Simulation summary

* Hg2Zn2STe3 [Pmmm, orthorhombic]: r2SCAN volume per atom 24.6 A^3/atom
* CsVSb [P4/nmm, tetragonal]: SevenNet-l3i5 (machine-learned potential) volume per atom 39.8 A^3/atom
* Ag5Al4 [P-1, triclinic], +0.75% uniaxial strain parallel to [001]: EAM (force field) volume per atom 16.9 A^3/atom
* SrPtZnAs2 [I-4m2, tetragonal]: PBEsol volume per atom 20.0 A^3/atom